DFT results

HSE06 hybrid DFT predicts that the orthorhombic CaHOF (100) surface (Pmn2₁, No. 31) (slab thickness = 10.6 Å) has a calculated energy band gap of 5.79 eV.
vdW-DF2 gives the monoclinic Ca₃IrSn₃ (110) surface (C2/m, No. 12) (slab thickness = 8.4 Å) a calculated energy band gap of 0.00 eV.